When intermetallic NiPd(112̄0) (space group R3̄m) (3.9 Å slab) is calculated with LDA, the electronic density of states near the Fermi level (within about 0.2 eV) is 1.898 states/eV per atom, the spin polarization near EF is -74.21 % and the largest local magnetic moment (spin contribution) is 0.916 μB.
When intermetallic SrMgInAg (space group I4/mmm) is calculated with r²SCAN (remark: doubtful: it includes the strain energy of another functional's geometry), the ΔEf is -0.20 eV/atom.
When a neutral Co vacancy (VCo) in intermetallic CoNi (space group R3̄m) (Ni-rich limit, 32-atom supercell) is calculated with PBEsol, the defect formation energy is 1.83 eV.
When NaBiSeTe(112̄0) (space group R3m) (8.7 Å slab) is calculated with HSE06, the theoretical Eg^dir is 2.102 eV.
When Si₇C (space group P4̄3m) is calculated with LDA, the electronic density of states near the Fermi level (within about 0.4 eV) is 0.090 states/eV per atom, the highest Gamma-point phonon wavenumber of the calculated cell is 604.3 cm-1 and the ΔE_mix vs. Fd3̄m C and Fd3̄m Si is 178.4 meV per atom.
We ran WC on V substituting for Hf in HfTiS4 (space group Cmmm) (1 in 4) (remark: doubtful: the moment doesn't fit the electron count, so bands are partly filled on this k-mesh) and found that its net magnetic moment of the simulation cell (spin only) is 0.630 μB and its largest local magnetic moment (spin contribution) is 0.589 μB.
When Sn at the Ga position (SnGa) in InGaZnO₄ (IGZO) (space group R3m) (1 out of 4) is calculated with PBEsol, the unit-cell edge length a is 3.361 Å, the c-axis lattice parameter is 25.96 Å, the average distance from the impurity site to the 5 nearest atoms is 2.035 Å and the relative variation of the volume per atom is 3.669 %.
When the titanium iridium palladium silicide Ti₂IrPdSi₄ (space group Pm) is calculated with PBE, the electronic density of states near the Fermi level (within about 0.4 eV) is 0.466 states/eV per atom.
When rhombohedral bismuth(III) selenide (space group R3̄m) is calculated with PBE, the theoretical Eg^dir is 0.158 eV. When it is measured, the band gap is 0.27 eV (tetradymite, 298 K).
When defect chalcopyrite cadmium indium selenide (space group I4̄) is calculated with PBEsol, the volume is 28.2 A^3/atom.
We ran PBE+D3 on K₄IBr₂Cl (space group I4/mmm) and found that its theoretical band gap Eg is 4.03 eV.
We ran r²SCAN on a neutral In vacancy in In2GaAs3 (space group Cm) (30-atom cell) (remark: doubtful: the moment doesn't fit the electron count, so bands are partly filled on this k-mesh) and found that its net magnetic moment of the simulation cell (spin only) is 1.25 μB and its largest local magnetic moment (spin contribution) is 0.261 μB.
When intermetallic Au₂InSn(100) (space group Pmn2₁) (6.1 Å slab) is calculated with PBE, the vacuum work function is 4.15 eV.
We ran PBEsol on an atomically thin sheet of NbSe₂Br₂ and found that its unit-cell edge length a is 6.586 Å, its b lattice parameter is 11.60 Å and its vertical height h between the lowest and highest atoms is 4.335 Å.
When Hg at the In position (HgIn) (site 2 of 2) in indium scandium gallium oxide In₂ScGaO₆ (space group R3) (1 out of 8) is calculated with PBEsol, the energy of substitution is 4.52 eV.
We ran PET-OMat-S (machine-learned potential) on CSi₂(110) (space group Imma) (6.4 Å slab) and found that its specific surface energy is 1.15 J m-2.